First-principles data

the gas-phase dissociative ionization e⁻ + GeCl3(dmp) → GeCl3 + dmp⁺ (rearranged) + 2 e⁻, dmp: 3-dimethylaminopropyl by ωB97M-V//ωB97X-D3(BJ) (remark: not checked against measurements) → thermodynamic threshold (T = 0 K) 8.35 eV